{"formula": "amorphous Ga2O3", "case": "O atom (bonded to 3 Ga; 3.31 Å from the defect) (the lower in shift of 2 such) at an O vacancy holding one H (charge -1; as H on metal; the missing O was bonded to 3 Ga; nearest metals Ga at 1.7 Å, Ga at 1.9 Å, Ga at 2.3 Å, Ga at 3.4 Å and Ga at 3.6 Å)", "xc": "DFT-r2SCAN", "remark": "not checked against measurements; a learned potential made the glass; metals trap two of the electrons, and in HSE06 such forms are almost never as stable as charge +1; without the cell's charged background, about 0.2 eV higher per unit of positive charge; with the core hole its sign may differ", "initial-state contribution to the O 1s binding energy shift from the average over O atoms in the defect-free film [eV]": -0.24, "initial-state contribution to the O 1s binding energy shift, referenced to the same atom with no defect present [eV]": -0.53}
{"formula": "amorphous In-Ga-Zn oxide (In:Ga:Zn = 2:1:1)", "case": "O atom (bonded to 4 In; 3.68 Å from the defect) at an O vacancy (charge 0; the missing O was bonded to 3 In and 1 Ga; nearest metals In at 1.8 Å, Ga at 1.9 Å, In at 2.6 Å, In at 3.4 Å and In at 3.6 Å)", "xc": "DFT-r2SCAN", "remark": "not checked against measurements; a learned potential made the glass; with the core hole its sign may differ", "initial-state contribution to the O 1s binding energy shift from the average over O atoms in the defect-free film [eV]": -0.13, "initial-state contribution to the O 1s binding energy shift, referenced to the same atom with no defect present [eV]": -0.08}
{"formula": "amorphous oxide with a metal composition of In:Ga:Zn = 3:1:1", "case": "O atom (bonded to 3 In; 3.54 Å from the defect) at an O vacancy (charge 0; the missing O was bonded to 3 In and 1 Ga; nearest metals Ga at 1.6 Å, In at 1.8 Å, In at 2.4 Å, In at 2.7 Å and In at 3.4 Å)", "xc": "DFT-r2SCAN", "remark": "not checked against measurements; a learned potential made the glass; with the core hole its sign may differ", "initial-state contribution to the O 1s binding energy shift from the average over O atoms in the defect-free film [eV]": -0.48, "initial-state contribution to the O 1s binding energy shift, referenced to the same atom with no defect present [eV]": -0.04}
{"formula": "amorphous oxide of In and Zn in the atomic ratio 1:1", "case": "O atom (bonded to 3 In and 1 Zn; 3.64 Å from the defect) at an O vacancy holding one H (charge +1; as H on metal; the missing O was bonded to 3 In and 1 Zn; nearest metals In at 2.0 Å, In at 2.3 Å, In at 2.5 Å, Zn at 2.6 Å and Zn at 2.6 Å)", "xc": "DFT-r2SCAN", "remark": "not checked against measurements; a learned potential made the glass; without the cell's charged background, about 0.2 eV higher per unit of positive charge; with the core hole its sign may differ", "initial-state contribution to the O 1s binding energy shift from the average over O atoms in the defect-free film [eV]": 0.04, "initial-state contribution to the O 1s binding energy shift, referenced to the same atom with no defect present [eV]": 0.08}
{"formula": "reduced-density amorphous InGaZnO4 (ρ = 5.53 g cm⁻³)", "case": "O atom (bonded to 1 In, 1 Ga and 1 Zn; 2.65 Å from the defect) at an O vacancy (charge 0; the missing O was bonded to 2 In, 1 Ga and 1 Zn; nearest metals Zn at 1.5 Å, Ga at 1.6 Å, In at 2.3 Å, In at 2.6 Å and Zn at 3.8 Å)", "xc": "DFT-r2SCAN", "remark": "not checked against measurements; a learned potential made the glass; with the core hole its sign may differ", "initial-state contribution to the O 1s binding energy shift from the average over O atoms in the defect-free film [eV]": -0.20, "initial-state contribution to the O 1s binding energy shift, referenced to the same atom with no defect present [eV]": 0.00}
{"formula": "amorphous oxide of In and Zn in the atomic ratio 1:5", "case": "O atom (bonded to 4 Zn; 3.04 Å from the defect) at interstitial H (charge -1; as H on metal; nearest metals Zn at 1.7 Å, Zn at 1.9 Å, In at 2.5 Å, Zn at 2.6 Å and Zn at 2.7 Å)", "xc": "DFT-r2SCAN", "remark": "not checked against measurements; a learned potential made the glass; usually not the lowest form at this charge; without the cell's charged background, about 0.2 eV higher per unit of positive charge; with the core hole its sign may differ", "initial-state contribution to the O 1s binding energy shift from the average over O atoms in the defect-free film [eV]": 0.22, "initial-state contribution to the O 1s binding energy shift, referenced to the same atom with no defect present [eV]": -0.02}
{"formula": "amorphous oxide of In and Ga in the atomic ratio 1:2", "case": "O atom (bonded to 2 In and 2 Ga; 3.99 Å from the defect) at interstitial H (charge +1; as a hydroxyl; nearest metals Ga at 2.5 Å, In at 2.6 Å, In at 2.6 Å, In at 2.9 Å and In at 2.9 Å)", "xc": "DFT-r2SCAN", "remark": "not checked against measurements; a learned potential made the glass; includes a lasting rearrangement of the glass; without the cell's charged background, about 0.2 eV higher per unit of positive charge; with the core hole its sign may differ", "initial-state contribution to the O 1s binding energy shift from the average over O atoms in the defect-free film [eV]": 0.73, "initial-state contribution to the O 1s binding energy shift, referenced to the same atom with no defect present [eV]": 0.08}
{"formula": "amorphous oxide with a metal composition of In:Ga:Zn = 1:3:2", "case": "O atom (bonded to 1 Ga and 2 Zn; 3.78 Å from the defect) at an O vacancy holding one H (charge +1; as H on metal; the missing O was bonded to 2 Ga and 1 Zn; nearest metals Ga at 2.0 Å, Ga at 2.0 Å, Zn at 2.9 Å, Ga at 3.2 Å and Ga at 3.3 Å)", "xc": "DFT-r2SCAN", "remark": "not checked against measurements; a learned potential made the glass; without the cell's charged background, about 0.2 eV higher per unit of positive charge; with the core hole its sign may differ", "initial-state contribution to the O 1s binding energy shift from the average over O atoms in the defect-free film [eV]": -0.37, "initial-state contribution to the O 1s binding energy shift, referenced to the same atom with no defect present [eV]": -0.14}
{"formula": "amorphous In-Ga-Zn oxide (In:Ga:Zn = 1:1:2)", "case": "O atom (bonded to 2 In and 1 Ga; 2.62 Å from the defect) at an O vacancy holding two H (charge +2; as one H on metal and a hydroxyl; the missing O was bonded to 3 In and 1 Zn; nearest metals Zn at 1.9 Å, In at 2.0 Å, In at 2.3 Å, In at 2.9 Å and Zn at 3.7 Å)", "xc": "DFT-r2SCAN", "remark": "not checked against measurements; a learned potential made the glass; without the cell's charged background, about 0.2 eV higher per unit of positive charge; with the core hole its sign may differ", "initial-state contribution to the O 1s binding energy shift from the average over O atoms in the defect-free film [eV]": 0.43, "initial-state contribution to the O 1s binding energy shift, referenced to the same atom with no defect present [eV]": 0.14}
{"formula": "amorphous oxide with a metal composition of In:Ga:Zn = 10:1:1", "case": "O atom (bonded to 4 In; 3.29 Å from the defect) at an O vacancy (charge +2; the missing O was bonded to 4 In; nearest metals In at 2.3 Å, In at 2.4 Å, In at 2.4 Å, In at 2.8 Å and In at 3.4 Å)", "xc": "DFT-r2SCAN", "remark": "not checked against measurements; a learned potential made the glass; without the cell's charged background, about 0.2 eV higher per unit of positive charge; with the core hole its sign may differ", "initial-state contribution to the O 1s binding energy shift from the average over O atoms in the defect-free film [eV]": 0.36, "initial-state contribution to the O 1s binding energy shift, referenced to the same atom with no defect present [eV]": 0.09}
{"formula": "amorphous oxide of In and Zn in the atomic ratio 2:1", "case": "O atom (bonded to 4 In; 3.42 Å from the defect) at interstitial H (charge -1; as a hydroxyl; nearest metals In at 2.3 Å, Zn at 2.3 Å, In at 2.4 Å, In at 2.5 Å and In at 2.9 Å)", "xc": "DFT-r2SCAN", "remark": "not checked against measurements; a learned potential made the glass; it may ionize in a larger cell; metals trap two of the electrons, and in HSE06 such forms are almost never as stable as charge +1; includes a lasting rearrangement of the glass; without the cell's charged background, about 0.2 eV higher per unit of positive charge; with the core hole its sign may differ", "initial-state contribution to the O 1s binding energy shift from the average over O atoms in the defect-free film [eV]": -0.69, "initial-state contribution to the O 1s binding energy shift, referenced to the same atom with no defect present [eV]": -0.93}
{"formula": "amorphous oxide with a metal composition of In:Ga:Zn = 4:1:1", "case": "O atom (bonded to 2 In and 1 Ga; 3.00 Å from the defect) at an O vacancy holding one H (charge -1; as H on metal; the missing O was bonded to 2 In and 2 Ga; nearest metals Ga at 1.8 Å, Ga at 2.2 Å, In at 2.3 Å, In at 2.3 Å and Ga at 3.4 Å)", "xc": "DFT-r2SCAN", "remark": "not checked against measurements; a learned potential made the glass; the structure isn't a minimum in HSE06; it may ionize in a larger cell; metals trap two of the electrons, and in HSE06 such forms are almost never as stable as charge +1; without the cell's charged background, about 0.2 eV higher per unit of positive charge; with the core hole its sign may differ", "initial-state contribution to the O 1s binding energy shift from the average over O atoms in the defect-free film [eV]": -0.83, "initial-state contribution to the O 1s binding energy shift, referenced to the same atom with no defect present [eV]": 0.08}
{"formula": "amorphous oxide of Ga and Zn in the atomic ratio 1:1", "case": "O atom (bonded to 2 Ga and 1 Zn; 2.84 Å from the defect) at an O vacancy holding one H (charge +1; as H on metal; the missing O was bonded to 2 Ga and 2 Zn; nearest metals Zn at 1.8 Å, Zn at 2.0 Å, Ga at 2.5 Å, Zn at 3.0 Å and Ga at 3.0 Å)", "xc": "DFT-r2SCAN", "remark": "not checked against measurements; a learned potential made the glass; without the cell's charged background, about 0.2 eV higher per unit of positive charge; with the core hole its sign may differ", "initial-state contribution to the O 1s binding energy shift from the average over O atoms in the defect-free film [eV]": 0.03, "initial-state contribution to the O 1s binding energy shift, referenced to the same atom with no defect present [eV]": 0.24}
{"formula": "amorphous Ga-Zn oxide (Ga:Zn = 5:1)", "case": "O atom (bonded to 3 Ga and 1 Zn; 3.31 Å from the defect) at an O vacancy holding one H (charge -1; as H on metal; the missing O was bonded to 2 Ga and 1 Zn; nearest metals Ga at 1.2 Å, Ga at 1.8 Å, Zn at 2.5 Å, Ga at 3.3 Å and Ga at 3.3 Å)", "xc": "DFT-r2SCAN", "remark": "not checked against measurements; a learned potential made the glass; metals trap two of the electrons, and in HSE06 such forms are almost never as stable as charge +1; without the cell's charged background, about 0.2 eV higher per unit of positive charge; with the core hole its sign may differ", "initial-state contribution to the O 1s binding energy shift from the average over O atoms in the defect-free film [eV]": 0.80, "initial-state contribution to the O 1s binding energy shift, referenced to the same atom with no defect present [eV]": -0.14}
{"formula": "amorphous oxide with a metal composition of In:Ga:Zn = 1:2:1", "case": "O atom (bonded to 3 Ga; 3.87 Å from the defect) at an O vacancy holding one H (charge -1; as H on metal; the missing O was bonded to 3 Ga; nearest metals In at 1.6 Å, Zn at 1.7 Å, In at 2.6 Å, Ga at 2.7 Å and Zn at 3.9 Å)", "xc": "DFT-r2SCAN", "remark": "not checked against measurements; a learned potential made the glass; metals trap two of the electrons, and in HSE06 such forms are almost never as stable as charge +1; without the cell's charged background, about 0.2 eV higher per unit of positive charge; with the core hole its sign may differ", "initial-state contribution to the O 1s binding energy shift from the average over O atoms in the defect-free film [eV]": 0.54, "initial-state contribution to the O 1s binding energy shift, referenced to the same atom with no defect present [eV]": 0.28}
{"formula": "amorphous oxide of In and Zn in the atomic ratio 1:2", "case": "O atom (bonded to 1 In and 3 Zn; 2.75 Å from the defect) at an O vacancy holding two H (charge 0; as two H on metals; the missing O was bonded to 2 In and 2 Zn; nearest metals Zn at 1.9 Å, In at 2.1 Å, In at 2.2 Å, Zn at 3.0 Å and Zn at 3.3 Å)", "xc": "DFT-r2SCAN", "remark": "not checked against measurements; a learned potential made the glass; with the core hole its sign may differ", "initial-state contribution to the O 1s binding energy shift from the average over O atoms in the defect-free film [eV]": 0.28, "initial-state contribution to the O 1s binding energy shift, referenced to the same atom with no defect present [eV]": 0.20}